Computed values

Y5AgIn4 in P4/mmm / r2SCAN / volume 25.9 Å^3/atom
Pd4Ag5 in C2/m, -1.5% (001) biaxial strain / r2SCAN / volume 16.0 Å^3/atom